Computed values

Crystal  System  Method  Length of the newly formed Ti–N bond in the product [Å]
(0001) face of β-Si3N4 bearing 6.0 NH2 and 6.0 NH per 100 Å²  reaction Ta-N-H* + TiCl4 → Ta-N-TiCl3* + HCl (next cycle's ligand exchange; following N-H* + TaCl5 → N-TaCl4* + HCl and then N-TaCl4* + NH3 → N-TaCl3(NH2)* + HCl and then N-TaCl3(NH2)* + NH3 → N-TaCl2(NH2)2* + HCl and then N-TaCl2(NH2)2* + NH3 → N-TaCl(NH2)3* + HCl and then N-TaCl(NH2)3* + NH3 → N-Ta(NH2)4* + HCl; the grafted Ta is bonded to one NH of the surface), calculated in a cell of 1.50 square nanometers  r2SCAN+rVV10  1.88